| Compound | Symmetry | System | Functional | Theoretical bandgap [eV] |
|---|---|---|---|---|
| PdNiAuIn2 | P3m1 | (11-20) surface, 4.3 Å film | vdW-DF-C09 | 0.00 |
| PtAuAg2(11-20) surface | R-3m | 7.0 Å film | TM | 0.00 |